Calculated properties

DD-r2SCAN gives Sc replacing Hf complexed with Ta replacing Hf in monoclinic hafnium dioxide (P21/c, monoclinic) (minimum-energy configuration at every charge state) (remark: the supercell may bias an open shell's anisotropy; not checked against measurements) a P_min (q = -1, EF at VBM), lowest principal value of the elastic dipole tensor Pij (P > 0 for expansion) of -4.8 eV, a middle eigenvalue of the elastic dipole tensor, charge state -1, EF at the valence band maximum (positive for lattice expansion) of -2.4 eV and a maximum principal elastic dipole, charge -1, EF − E_VBM = 0 (positive for expansion) of 2.7 eV.